DFT results

With r2SCAN on HSE06 geometries, we obtain for Al on Si's site next to Mg on Si's site in 4H-SiC (P63mc) (4H polytype, charge -1, spin 1, on the hexagonal site of Si and the quasi-cubic site of Si, about Cs symmetry, nucleus: Si with 4 C at 1.85 to 1.89 Å, 3.84 Å from the atom with the most spin, mean of 2 alike) a spin-up minus spin-down electron count in the atom's Voronoi cell of 0.002 electrons. With r2SCAN on HSE06 geometries, we obtain for W on Hf's site in HfO2 (Pca21) (charge -2, spin 1, about C1 symmetry, nucleus: Hf with 7 O at 2.08 to 2.27 Å, 3.78 Å from the atom with the most spin) (remark: this charge is never the stable one; the electron may be partly the host's own) a spin-up minus spin-down electron count in the atom's Voronoi cell of 0.007 electrons.